Calculated properties

| formula | symmetry | functional | result |
|---|---|---|---|
| V5WCr6 | Cmmm | DFT-r2SCAN | distance between the nearest vanadium and chromium atoms 2.54 angstrom; distance between the nearest tungsten and chromium atoms 2.57 angstrom |
| CaNiOs2O8 | Cmmm | r²SCAN+U | maximum ρλ over the transport axes 176 ×10⁻¹⁶ Ω m² |